crystal  theory  remark  ΔH_rxn at 298 K [kJ mol⁻¹]
the gas-phase silylation Al(CH3)2Cl + Si2Cl6 → Al(SiCl3)(CH3)Cl + SiCl3CH3  PBE0-D3(BJ)//ωB97X-D3(BJ)  not checked against measurements  -23.2